Computed values

When Ta<sub>2</sub>NbTiC<sub>3</sub> (R3m) (P = 10 GPa) is calculated with DFT-PBEsol, the density of states within about 0.2 eV of the Fermi level is 0.430 states/eV per atom. We ran DFT (r2SCAN) on Ba2TiSi2O8 (P4bm) (+4.5% biaxial strain in the (001) plane) and found that its calculated band gap is 3.75 eV. We ran DFT-PBEsol on CuGaO<sub>2</sub> (P3m1) and found that its energy of formation is -1.10 eV per atom. When Li<sub>3</sub>Hg (Fm-3m) is calculated with revPBE+D3(BJ), the calculated band gap is 0.00 eV.